First-principles data

a-InGaZnO₄, O atom (bonded to 1 In and 2 Ga; 2.43 Å from the defect) at an O vacancy (charge +2; the missing O was bonded to 3 In and 1 Ga; nearest metals Ga at 2.1 Å, In at 2.3 Å, In at 2.4 Å, In at 2.5 Å and Zn at 3.1 Å) | HSE06 on r2SCAN geometries (remark: such values missed their lab check; a learned potential made the glass; includes a lasting rearrangement of the glass) | NQCC C_Q for ¹⁷O 7.14 MHz
otherwise H-passivated 4H-SiC(000-1) surface with bilayer-high steps, reaction B(CH3)3(g) → B(CH3)2* + CH3* (dissociative adsorption) at two neighbouring atoms of a step's edge (bare Si and bare Si), 2.62 nm² simulation cell | HSE06-D3(BJ)//r2SCAN+rVV10 (remark: r2SCAN+rVV10 missed its lab check on barriers; a spin crossing wasn't calculated) | activation energy from the adsorbed state 0.23 eV | reverse barrier 1.62 eV
the gas-phase dissociation BMe(NMe2)2⁺ → BMe(NMe2)⁺ + NMe2 | ωB97M-V//ωB97X-D3(BJ) (remark: not checked against measurements) | dissociation energy D_0 2.70 eV
MnP-type PtGe, at the r2SCAN equilibrium geometry, lattice constants ordered b < a < c | r2SCAN meta-GGA | a-axis ρ₀λ figure of merit in the constant-mean-free-path approximation 18.8 ×10⁻¹⁶ Ω m² | ρλ along the b axis at constant λ 16.2 ×10⁻¹⁶ Ω m² | (ρ₀λ)_c, constant mean free path 20.5 ×10⁻¹⁶ Ω m² | ratio λ/⟨σ⟩ of mean free path to direction-averaged conductivity (constant λ) 18.4 ×10⁻¹⁶ Ω m²
orthorhombic La₄C₂Br₅ [Immm], r2SCAN-relaxed structure, a < b < c | r2SCAN + Boltzmann transport with a constant mean free path (remark: not checked against measurements; without dispersion, so weakly bound layers or chains may lie too far apart) | transverse orbital magnetoresistance Δρ/ρ at Bλ = 100 T nm (averaged over three axes) 0.83 % | transverse orbital magnetoresistance Δρ/ρ at Bλ = 1000 T nm (averaged over three axes) 52 % | three-axis-averaged longitudinal orbital magnetoresistance at Bλ = 100 T·nm 0.35 % | three-axis-averaged longitudinal orbital magnetoresistance at Bλ = 1000 T·nm 8.9 %
ZrO₂ in the tetragonal P42/nmc structure with Sr replacing 3.12% of the cations, charge-balanced by vacancies on 1.56% of the O sites, epitaxial constraint: polar phase (111), biaxial strain -1%, orientation of lowest energy for this phase, 1 SQS, Zr₃₁SrO₆₃ | HSE06 on r2SCAN+rVV10 geometries (remark: the same calculation in r2SCAN+rVV10 missed its lab check) | energy above the polar Pca2_1 film 15.5 meV per formula unit
amorphous Ga-Zn oxide (Ga:Zn = 1:5), O atom (bonded to 3 Zn; 3.45 Å from the defect) at an O vacancy (charge 0; the missing O was bonded to 4 Zn; nearest metals Zn at 1.5 Å, Zn at 1.6 Å, Zn at 2.3 Å, Zn at 2.4 Å and Zn at 3.6 Å) | LAK on r2SCAN geometries (remark: such values missed their lab check; a learned potential made the glass) | NQCC C_Q for ¹⁷O 3.05 MHz
aqueous complexation reaction [Au(H₂O)₄]³⁺ + SO₄²⁻ = [Au(HSO₄)(OH)(H₂O)₂]⁺ + H₂O, ligand, in any protonation state: sulfate | LC-ωPBE-D3(BJ)/SMD//B3LYP-D4 with no outer waters (remark: the same calculation in ωB97M-V/SMD missed its lab check; the method's mean absolute error on like measurements is 8.8 log units) | log10 K_assoc at T = 25 °C 28.5
Mo3 cluster on Cu(100), non-reacted adsorption configuration | r2SCAN+rVV10 (remark: this method missed its lab check) | energy of the heaped or upright form less the flat-lying form 1.71 eV
cubic InAs [F-43m], Sb_As at the (111) intrinsic stacking fault, defect charge of 0 | r2SCAN (VASP) (remark: not checked against measurements) | ΔE_seg (site adjacent to the fault plane, nearest position, negative = segregation favored) -0.007 eV
dipolar dissociation (DD) channel e⁻ + CrOF → F⁻ + [CrO]⁺ + e⁻ (gas phase) | ωB97M-V//ωB97X-D3(BJ) (remark: not checked against measurements) | 0 K thermochemical limit for the reaction 10.27 eV
α-cristobalite SiO₂(101) surface with 4.9 single silanols/nm², etch step (*O)SiF3 + SF4(g) → *OSF3 + SiF4(g) (SF4 breaking the last Si-O back bond; once the site has reacted with 2 HF), lateral cell size: 1.63 nm² | RPBE//r2SCAN+rVV10 (remark: r2SCAN+rVV10 missed its lab check on barriers) | activation energy from the adsorbed state 1.85 eV | ΔETS vs. isolated reactants 1.87 eV | backward barrier from the surface-bound products 1.50 eV
single F-for-O substitution in an amorphous oxide with cation composition In:Ga:Zn = 1:3:6, charge -1, as a fluoride ion, with two electrons trapped near it, with F bonded to In at 2.32 Å, In at 2.34 Å, Zn at 2.40 Å, In at 2.49 Å | r2SCAN meta-GGA (remark: a learned potential made the glass) | highest harmonic wavenumber of the defect with the host atoms frozen 301 cm-1 | net Bader charge of that fluorine atom -0.83 e
gaseous RuI⁺, quintet, cation of: ruthenium monoiodide | ωB97X-D3(BJ) | R_Ru–I 2.428 Å
interstitial H solute at the [1-10] Σ11 (113) symmetric tilt grain boundary in C1 CoSi₂, areal solute density 1/0.94 nm⁻² | r2SCAN meta-GGA (remark: not checked against measurements; the host has moments that may be an artifact; the fracture surfaces are metastable) | ΔW_sep per solute atom (Rice-Wang), as-cleaved solute site, negative for embrittlement -0.82 eV | change in work of separation per unit area (solute left in its as-cleaved position) -0.14 J/m2 | free surface segregation energy of an interstitial solute relative to bulk CoSi₂, solute left in place on cleaving (< 0 when bound) -1.33 eV
Sn3 cluster on Ta(110), lowest-energy flat-lying configuration | r2SCAN+rVV10 | minimum Sn–Sn distance within the cluster 2.96 Å | nearest-neighbour distance to surface Ta 2.87 Å | net Bader charge of the cluster -0.79 e | net spin magnetization of the cluster by Hirshfeld partitioning 0.0 μB | cluster adhesion energy referenced to the unrelaxed gas-phase cluster in its supported shape (positive means bound) 8.58 eV